DFT results

InLuN4Sc2 in P2/m
functional: DFT (PBEsol)
remark: doubtful
direction-averaged optical dielectric constant: 10.94
direction-averaged n(0): 3.307

CaC2-II in C2/c
functional: DFT (PBEsol)
direction-averaged optical dielectric constant: 4.108
direction-averaged n(0): 2.027
expt.: CaC2 (tetragonal, I4/mmm): refractive index = 1.75 (at 589 nm, single value)

Cd2Mg2SSe3 in P3m1
functional: DFT (PBEsol)
remark: doubtful
direction-averaged optical dielectric constant: 5.731
direction-averaged n(0): 2.394

C6CoCs2KN6 in Fm-3m
functional: AK13
direction-averaged optical dielectric constant: 2.079
direction-averaged n(0): 1.442
optical anisotropy Δn (n_e − n_o): 0.000